Calculated properties

Within DFT (PBEsol), Pd2Pt8As3Se5 (space group P1) is found to have a ρ<sub>ph</sub>(300 K) along the most conductive axis of 31.89 μΩ-cm, a maximum-to-minimum directional resistivity ratio of 2.36, an electron-phonon resistivity at 77 K in the Ziman approximation of 7.38 μΩ-cm, a phonon-limited temperature coefficient of resistivity α (300 K) of 0.355 % per K, a Drude scattering time τ at room temperature of 14.9 fs and an unscreened plasma energy ħω_p calculated with the PBEsol functional of 2.83 eV.

trigonal Na<sub>2</sub>Ca<sub>2</sub>N (space group P-3m1, #164) (spin-orbit: if heavy) was studied in DFT (r2SCAN), where its ρ<sub>ph</sub>(300 K) along the most conductive axis equals 4.36 μΩ-cm, its maximum-to-minimum directional resistivity ratio equals 36.75, its ρ<sub>ph</sub>(77 K) from Ziman's formula (r2SCAN, with any SOC correction) equals 1.04 μΩ-cm, its (1/ρ)(dρ/dT) of the phonon-limited resistivity at room temperature in r2SCAN with any SOC correction equals 0.369 % per K, its r2SCAN Drude scattering time τ of electrons at room temperature, including any SOC correction equals 44.9 fs and its r2SCAN plasma energy including any spin-orbit correction equals 4.11 eV.

cubic Li<sub>3</sub>Mn<sub>4</sub>FeNi<sub>3</sub>CuGe<sub>4</sub> (space group P-43m, #215) was studied in DFT (PBEsol), where its ρ<sub>ph</sub>(300 K) along the most conductive axis equals 26.50 μΩ-cm, its average current spin polarisation with electron–phonon scattering alone equals 89 %, its magnitude of the average transport spin polarization (electron–phonon scattering only) equals 89 % and its largest phonon-limited transport spin polarisation along any direction equals 89 %.

TiVB4 (space group P6/mmm) was studied in DFT (r2SCAN), where its ρ<sub>ph</sub>(300 K) along the most conductive axis equals 7.58 μΩ-cm, its maximum-to-minimum directional resistivity ratio equals 1.17, its ρ<sub>ph</sub>(77 K) from Ziman's formula with r2SCAN equals 0.30 μΩ-cm, its phonon-limited temperature coefficient of resistivity α (r2SCAN, 300 K) equals 0.505 % per K, its electron transport lifetime τ<sub>tr</sub> at room temperature (Drude model, r2SCAN) equals 19.0 fs and its intraband plasma energy at the r2SCAN level equals 5.68 eV.

Within DFT (PBEsol), 211 MAX phase Ti<sub>2</sub>AlC is found to have a ρ<sub>ph</sub>(300 K) along the most conductive axis of 8.47 μΩ-cm, a maximum-to-minimum directional resistivity ratio of 4.04, an electron-phonon resistivity at 77 K in the Ziman approximation of 0.68 μΩ-cm, a phonon-limited temperature coefficient of resistivity α (300 K) of 0.448 % per K, a Drude scattering time τ at room temperature of 29.8 fs and an unscreened plasma energy ħω_p calculated with the PBEsol functional of 3.81 eV.

hexagonal HoNbB<sub>4</sub> (space group P6/mmm, #191) was studied in DFT (r2SCAN), where its ρ<sub>ph</sub>(300 K) along the most conductive axis equals 7.03 μΩ-cm, its maximum-to-minimum directional resistivity ratio equals 2.06, its ρ<sub>ph</sub>(77 K) from Ziman's formula with r2SCAN equals 0.56 μΩ-cm, its phonon-limited temperature coefficient of resistivity α (r2SCAN, 300 K) equals 0.509 % per K, its electron transport lifetime τ<sub>tr</sub> at room temperature (Drude model, r2SCAN) equals 27.7 fs and its intraband plasma energy at the r2SCAN level equals 4.56 eV.

Within DFT (PBEsol), orthorhombic MnCoGe is found to have a ρ<sub>ph</sub>(300 K) along the most conductive axis of 28.71 μΩ-cm, an average current spin polarisation with electron–phonon scattering alone of 81 %, a magnitude of the average transport spin polarization (electron–phonon scattering only) of 81 % and a largest phonon-limited transport spin polarisation along any direction of 90 %.

Within DFT (PBEsol), orthorhombic VFe<sub>9</sub>Co<sub>2</sub>Si<sub>4</sub> (space group Cmmm, #65) is found to have a ρ<sub>ph</sub>(300 K) along the most conductive axis of 24.59 μΩ-cm, an average current spin polarisation with electron–phonon scattering alone of -48 %, a magnitude of the average transport spin polarization (electron–phonon scattering only) of 48 % and a largest phonon-limited transport spin polarisation along any direction of 60 %.

tetragonal MnNi<sub>2</sub>Pt (space group P4/mmm, #123) was studied in DFT (PBEsol), where its ρ<sub>ph</sub>(300 K) along the most conductive axis equals 7.32 μΩ-cm, its average current spin polarisation with electron–phonon scattering alone equals 47 %, its magnitude of the average transport spin polarization (electron–phonon scattering only) equals 47 % and its largest phonon-limited transport spin polarisation along any direction equals 50 %.

Mg2BC (space group R3m) was studied in DFT (PBEsol), where its ρ<sub>ph</sub>(300 K) along the most conductive axis equals 7.29 μΩ-cm, its maximum-to-minimum directional resistivity ratio equals 1.39, its electron-phonon resistivity at 77 K in the Ziman approximation equals 0.58 μΩ-cm, its phonon-limited temperature coefficient of resistivity α (300 K) equals 0.479 % per K, its Drude scattering time τ at room temperature equals 10.3 fs and its unscreened plasma energy ħω_p calculated with the PBEsol functional equals 7.67 eV.

Within DFT (r2SCAN), rhombohedral CsNa<sub>8</sub>Br (space group R3m, #160) is found to have a ρ<sub>ph</sub>(300 K) along the most conductive axis of 8.85 μΩ-cm, a maximum-to-minimum directional resistivity ratio of 29.13, a ρ<sub>ph</sub>(77 K) from Ziman's formula with r2SCAN of 2.90 μΩ-cm, a phonon-limited temperature coefficient of resistivity α (r2SCAN, 300 K) of 0.341 % per K, an electron transport lifetime τ<sub>tr</sub> at room temperature (Drude model, r2SCAN) of 21.9 fs and an intraband plasma energy at the r2SCAN level of 4.14 eV.

Within DFT (PBEsol), monoclinic Fe<sub>2</sub>CoNi<sub>3</sub>Pt<sub>3</sub> (space group C2, #5) is found to have a ρ<sub>ph</sub>(300 K) along the most conductive axis of 4.12 μΩ-cm, an average current spin polarisation with electron–phonon scattering alone of 96 %, a magnitude of the average transport spin polarization (electron–phonon scattering only) of 96 % and a largest phonon-limited transport spin polarisation along any direction of 97 %.

ScMg8N2 (space group P-3m1) was studied in DFT (r2SCAN), where its ρ<sub>ph</sub>(300 K) along the most conductive axis equals 7.06 μΩ-cm, its maximum-to-minimum directional resistivity ratio equals 26.60, its ρ<sub>ph</sub>(77 K) from Ziman's formula with r2SCAN equals 1.25 μΩ-cm, its phonon-limited temperature coefficient of resistivity α (r2SCAN, 300 K) equals 0.386 % per K, its electron transport lifetime τ<sub>tr</sub> at room temperature (Drude model, r2SCAN) equals 22.6 fs and its intraband plasma energy at the r2SCAN level equals 4.56 eV.

Within DFT (r2SCAN), orthorhombic SrCuZn<sub>2</sub> (space group Cmcm, #63) is found to have a ρ<sub>ph</sub>(300 K) along the most conductive axis of 13.35 μΩ-cm, a maximum-to-minimum directional resistivity ratio of 3.25, a ρ<sub>ph</sub>(77 K) from Ziman's formula with r2SCAN of 3.53 μΩ-cm, a phonon-limited temperature coefficient of resistivity α (r2SCAN, 300 K) of 0.348 % per K, an electron transport lifetime τ<sub>tr</sub> at room temperature (Drude model, r2SCAN) of 10.2 fs and an intraband plasma energy at the r2SCAN level of 5.13 eV.

cubic Co<sub>4</sub>Be<sub>17</sub>Al<sub>3</sub> (space group P-43m, #215) was studied in DFT (PBEsol), where its ρ<sub>ph</sub>(300 K) along the most conductive axis equals 20.10 μΩ-cm, its maximum-to-minimum directional resistivity ratio equals 1.00, its electron-phonon resistivity at 77 K in the Ziman approximation equals 0.79 μΩ-cm, its phonon-limited temperature coefficient of resistivity α (300 K) equals 0.524 % per K, its Drude scattering time τ at room temperature equals 30.0 fs and its unscreened plasma energy ħω_p calculated with the PBEsol functional equals 2.85 eV.

Within DFT (PBEsol), hexagonal Fe<sub>3</sub>AlSn<sub>2</sub> (space group P6/mmm, #191) is found to have a ρ<sub>ph</sub>(300 K) along the most conductive axis of 10.42 μΩ-cm, a magnitude of the average transport spin polarization (electron–phonon scattering only) of 0.00 % and a largest phonon-limited transport spin polarisation along any direction of 0.00 %.

Within DFT (PBEsol), As$_2$CsCuPt$_9$Si (space group Amm2, #38) is found to have a ρ<sub>ph</sub>(300 K) along the most conductive axis of 23.60 μΩ-cm, a maximum-to-minimum directional resistivity ratio of 22.44, an electron-phonon resistivity at 77 K in the Ziman approximation of 7.10 μΩ-cm, a phonon-limited temperature coefficient of resistivity α (300 K) of 0.348 % per K, a Drude scattering time τ at room temperature of 13.6 fs and an unscreened plasma energy ħω_p calculated with the PBEsol functional of 3.18 eV.

Within DFT (r2SCAN), CaCo2Si2 (space group I4/mmm) is found to have a ρ<sub>ph</sub>(300 K) along the most conductive axis of 8.40 μΩ-cm, a maximum-to-minimum directional resistivity ratio of 1.68, a ρ<sub>ph</sub>(77 K) from Ziman's formula with r2SCAN of 1.06 μΩ-cm, a phonon-limited temperature coefficient of resistivity α (r2SCAN, 300 K) of 0.406 % per K, an electron transport lifetime τ<sub>tr</sub> at room temperature (Drude model, r2SCAN) of 25.0 fs and an intraband plasma energy at the r2SCAN level of 4.12 eV.

Ti5Cd4C3 (space group R-3m) was studied in DFT (r2SCAN), where its ρ<sub>ph</sub>(300 K) along the most conductive axis equals 12.20 μΩ-cm, its maximum-to-minimum directional resistivity ratio equals 5.54, its ρ<sub>ph</sub>(77 K) from Ziman's formula with r2SCAN equals 2.45 μΩ-cm, its phonon-limited temperature coefficient of resistivity α (r2SCAN, 300 K) equals 0.397 % per K, its electron transport lifetime τ<sub>tr</sub> at room temperature (Drude model, r2SCAN) equals 16.6 fs and its intraband plasma energy at the r2SCAN level equals 4.19 eV.

orthorhombic Zr<sub>3</sub>Be<sub>2</sub>Ge<sub>2</sub> (space group Immm, #71) was studied in DFT (PBEsol), where its ρ<sub>ph</sub>(300 K) along the most conductive axis equals 13.23 μΩ-cm, its maximum-to-minimum directional resistivity ratio equals 2.62, its electron-phonon resistivity at 77 K in the Ziman approximation equals 2.29 μΩ-cm, its phonon-limited temperature coefficient of resistivity α (300 K) equals 0.399 % per K, its Drude scattering time τ at room temperature equals 18.9 fs and its unscreened plasma energy ħω_p calculated with the PBEsol functional equals 3.57 eV.

hexagonal Ir<sub>6</sub>Sn<sub>5</sub>Bi (space group P-62m, #189) was studied in DFT (r2SCAN), where its ρ<sub>ph</sub>(300 K) along the most conductive axis equals 11.23 μΩ-cm, its maximum-to-minimum directional resistivity ratio equals 1.64, its ρ<sub>ph</sub>(77 K) from Ziman's formula with r2SCAN equals 2.64 μΩ-cm, its phonon-limited temperature coefficient of resistivity α (r2SCAN, 300 K) equals 0.346 % per K, its electron transport lifetime τ<sub>tr</sub> at room temperature (Drude model, r2SCAN) equals 12.0 fs and its intraband plasma energy at the r2SCAN level equals 5.62 eV.

Within DFT (r2SCAN), hexagonal Sr<sub>2</sub>PtCuSb<sub>2</sub> (space group P-6m2, #187) is found to have a ρ<sub>ph</sub>(300 K) along the most conductive axis of 21.75 μΩ-cm, a maximum-to-minimum directional resistivity ratio of 56.56, a ρ<sub>ph</sub>(77 K) from Ziman's formula with r2SCAN of 7.00 μΩ-cm, a phonon-limited temperature coefficient of resistivity α (r2SCAN, 300 K) of 0.343 % per K, an electron transport lifetime τ<sub>tr</sub> at room temperature (Drude model, r2SCAN) of 12.2 fs and an intraband plasma energy at the r2SCAN level of 3.52 eV.

Within DFT (r2SCAN), hexagonal CaLaGa<sub>4</sub> (space group P6/mmm, #191) (spin-orbit: if heavy) is found to have a ρ<sub>ph</sub>(300 K) along the most conductive axis of 41.47 μΩ-cm, a maximum-to-minimum directional resistivity ratio of 2.49, a ρ<sub>ph</sub>(77 K) from Ziman's formula (r2SCAN, with any SOC correction) of 10.18 μΩ-cm, a (1/ρ)(dρ/dT) of the phonon-limited resistivity at room temperature in r2SCAN with any SOC correction of 0.348 % per K, a r2SCAN Drude scattering time τ of electrons at room temperature, including any SOC correction of 10.0 fs and a r2SCAN plasma energy including any spin-orbit correction of 3.08 eV.

Within DFT (r2SCAN), Ca3Al2Ge2 (space group Immm) is found to have a ρ<sub>ph</sub>(300 K) along the most conductive axis of 31.70 μΩ-cm, a maximum-to-minimum directional resistivity ratio of 11.65, a ρ<sub>ph</sub>(77 K) from Ziman's formula with r2SCAN of 7.33 μΩ-cm, a phonon-limited temperature coefficient of resistivity α (r2SCAN, 300 K) of 0.366 % per K, an electron transport lifetime τ<sub>tr</sub> at room temperature (Drude model, r2SCAN) of 14.6 fs and an intraband plasma energy at the r2SCAN level of 2.62 eV.